First-principles data

InGaZnO<sub>4</sub> (indium gallium zinc oxide) (P2/m), vacant O site complexed with a Zn antisite on the Ga site, ordered cation distribution, stable (not metastable) configuration for each charge state by DFT-HSE06 (remark: not checked against measurements) → variation in defect formation energy with Fermi level at the top of the valence band, charge state +1, isotropic volume change of -1.5% 69 meV, variation in defect formation energy with Fermi level at the top of the valence band, charge state +1, isotropic volume change of +1.5% -75 meV, strain-induced shift in formation energy under -2% in-plane biaxial strain on (001), q = +1, E<sub>F</sub> = E<sub>VBM</sub> 164 meV, strain-induced shift in formation energy under +2% in-plane biaxial strain on (001), q = +1, E<sub>F</sub> = E<sub>VBM</sub> -166 meV, strain-induced shift in formation energy for charge state q = +1 with E<sub>F</sub> at the valence band maximum, uniaxial stress along [100], ε = -1% 46 meV, strain-induced shift in formation energy for charge state q = +1 with E<sub>F</sub> at the valence band maximum, uniaxial stress along [100], ε = +1% -50 meV
amorphous SiO2 with 4.1 OH per nm², MoO2Cl2 adsorbed on a full inhibitor layer of dichlorodimethylsilane (bound by SiMe2Cl2 + H* → SiC2H6Cl* + HCl; 2.8 per nm²), 1.45 nm² cell by optB88-vdW//r2SCAN+rVV10 (remark: not checked against measurements; one patch of a glass that a learned potential made; the slab has a lower form) → molecular adsorption energy (negative if bound) -0.55 eV